orthorhombic nickel orthoarsenate, temperature: 300 by DFT-HSE06 => 4ph share of the total scattering rate of heat-carrying phonons at 300 K (HSE06 phonon BTE) 3.0 %, Λ50 at 300 K (phonon BTE, HSE06) 68.5 nm